| Crystal | Functional | Remark | Migration energy of the Pd–vacancy pair on Ru sites along [1-210] [eV] | Migration energy of the Pd–vacancy pair on Ru sites along [10-1-2] [eV] |
|---|---|---|---|---|
| Pd diffusing along the (10-11)[1-210] STGB of hcp Ru | r²SCAN | this method missed its lab check | 2.06 | 2.67 |